Computed values

Within r2SCAN meta-GGA, an O atom (bonded to 2 In, 1 Ga and 1 Zn; 3.11 Å from the defect) at interstitial H (charge -1; as H on metal; nearest metals In at 1.7 Å, Ga at 2.9 Å, In at 2.9 Å, Ga at 3.4 Å and Ga at 3.5 Å) in low-density amorphous InGaZnO4 (5.53 g/cm³) (remark: such values missed their lab check; a learned potential made the glass; usually not the lowest form at this charge; includes a lasting rearrangement of the glass) is found to have a ¹⁷O quadrupole coupling constant (C_Q) of -3.67 MHz and an electric-field-gradient (EFG) asymmetry η of 0.08.